gaseous AlHMeCl, name: chlorohydrido(methyl)aluminium by binary-encounter-Bethe (BEB) theory on G0W0 levels//ωB97X-D3(BJ) (remark: not checked against measurements) => total ionisation cross section σ_ion for 100 eV electrons 9.51 Å², total ionisation cross section σ_ion for 200 eV electrons 7.19 Å², total ionisation cross section σ_ion for 500 eV electrons 4.06 Å², total ionisation cross section σ_ion for 1000 eV electrons 2.42 Å²
gaseous Ga(NCO), name: (isocyanato)gallium by binary-encounter-Bethe (BEB) theory on G0W0 levels//ωB97X-D3(BJ) (remark: not checked against measurements) => total ionisation cross section σ_ion for 100 eV electrons 7.99 Å², total ionisation cross section σ_ion for 200 eV electrons 6.77 Å², total ionisation cross section σ_ion for 500 eV electrons 4.33 Å², total ionisation cross section σ_ion for 1000 eV electrons 2.76 Å²
gaseous ZnClBr, name: bromochlorozinc by binary-encounter-Bethe (BEB) theory on G0W0 levels//ωB97X-D3(BJ) (remark: not checked against measurements) => total ionisation cross section σ_ion for 100 eV electrons 9.87 Å², total ionisation cross section σ_ion for 200 eV electrons 7.96 Å², total ionisation cross section σ_ion for 500 eV electrons 4.90 Å², total ionisation cross section σ_ion for 1000 eV electrons 3.07 Å²
gaseous AlH3(NMe3), name: trihydrido(trimethylamine)aluminium by binary-encounter-Bethe (BEB) theory on G0W0 levels//ωB97X-D3(BJ) (remark: not checked against measurements) => total ionisation cross section σ_ion for 100 eV electrons 14.8 Å², total ionisation cross section σ_ion for 200 eV electrons 11.5 Å², total ionisation cross section σ_ion for 500 eV electrons 6.59 Å², total ionisation cross section σ_ion for 1000 eV electrons 3.96 Å²
gaseous ScCl2(NCO), name: dichloro(isocyanato)scandium by binary-encounter-Bethe (BEB) theory on G0W0 levels//ωB97X-D3(BJ) (remark: not checked against measurements) => total ionisation cross section σ_ion for 100 eV electrons 14.3 Å², total ionisation cross section σ_ion for 200 eV electrons 11.5 Å², total ionisation cross section σ_ion for 500 eV electrons 6.85 Å², total ionisation cross section σ_ion for 1000 eV electrons 4.17 Å²
gaseous SbCl2(OiPr), name: dichloro(isopropoxo)antimony by binary-encounter-Bethe (BEB) theory on G0W0 levels//ωB97X-D3(BJ) (remark: not checked against measurements) => total ionisation cross section σ_ion for 100 eV electrons 20.6 Å², total ionisation cross section σ_ion for 200 eV electrons 16.1 Å², total ionisation cross section σ_ion for 500 eV electrons 9.30 Å², total ionisation cross section σ_ion for 1000 eV electrons 5.60 Å²
gaseous MeSO3H, name: methanesulfonic acid by binary-encounter-Bethe (BEB) theory on G0W0 levels//ωB97X-D3(BJ) (remark: not checked against measurements) => total ionisation cross section σ_ion for 100 eV electrons 10.3 Å², total ionisation cross section σ_ion for 200 eV electrons 8.78 Å², total ionisation cross section σ_ion for 500 eV electrons 5.42 Å², total ionisation cross section σ_ion for 1000 eV electrons 3.35 Å²
gaseous ScBr3, name: scandium tribromide by binary-encounter-Bethe (BEB) theory on G0W0 levels//ωB97X-D3(BJ) (remark: not checked against measurements) => total ionisation cross section σ_ion for 100 eV electrons 15.1 Å², total ionisation cross section σ_ion for 200 eV electrons 11.3 Å², total ionisation cross section σ_ion for 500 eV electrons 6.38 Å², total ionisation cross section σ_ion for 1000 eV electrons 3.80 Å²
gaseous SnF3(NH2), name: amidotrifluorotin by binary-encounter-Bethe (BEB) theory on G0W0 levels//ωB97X-D3(BJ) (remark: not checked against measurements) => total ionisation cross section σ_ion for 100 eV electrons 8.97 Å², total ionisation cross section σ_ion for 200 eV electrons 7.89 Å², total ionisation cross section σ_ion for 500 eV electrons 5.04 Å², total ionisation cross section σ_ion for 1000 eV electrons 3.16 Å²
gaseous AlBrI2, name: bromodiiodoaluminium by binary-encounter-Bethe (BEB) theory on G0W0 levels//ωB97X-D3(BJ) (remark: not checked against measurements) => total ionisation cross section σ_ion for 100 eV electrons 15.9 Å², total ionisation cross section σ_ion for 200 eV electrons 11.5 Å², total ionisation cross section σ_ion for 500 eV electrons 6.25 Å², total ionisation cross section σ_ion for 1000 eV electrons 3.67 Å²